DFT results

At the r2SCAN+SOC level, the point defect Bi_{Pb} (site 1 of 4) in Pb₇Se₂Te₅ (P-1) (site fraction 1/14) (remark: doubtful: it includes the strain energy of another functional's geometry) shows a ΔE_sub of 0.79 eV.

At the r2SCAN+SOC level, the point defect Zr_{Sc} in Sc₂Si₃ (Fdd2) (site fraction 1/12) (remark: doubtful: it includes the strain energy of another functional's geometry) shows a ΔE_sub of -0.13 eV.

At the r2SCAN level, Ge substituting for Bi (site 1 of 2) in BiO2 (Pnna) (1 in 16) shows a ΔE_sub of 0.81 eV.

According to LDA, Bi substituting for Mg in orthorhombic MgGeN2 (Pna21) (1 in 8) (remark: doubtful: it includes the strain energy of another functional's geometry) has a ΔE_sub of 6.07 eV.